Simulation summary

1. adsorbate-free Ir (111) facet, surface Ir atom (bonded to 9 Ir, and to Cl of the adsorbate; level with the adsorbate-free surface's top heavy atom; one of 3 alike) beside reacted SiCl2 (split into ClSi (on Ir) and Cl (on Ir)), coverage 0.98 per nm²: r2SCAN ΔSCF on r2SCAN+rVV10 geometries (remark: its lab check passed, but had no case like this; other products may be lower) Ir 4f7/2 core-electron binding energy (CEBE) from EF on a scale anchored to one measured line 60.47 eV, Ir 4f7/2 relative binding energy (substrate line set to zero) -0.33 eV, Ir 4f7/2 CLS in the initial-state approximation, relative to the substrate peak -0.34 eV, core-hole screening contribution to the Ir 4f7/2 BE shift relative to the substrate signal 0.01 eV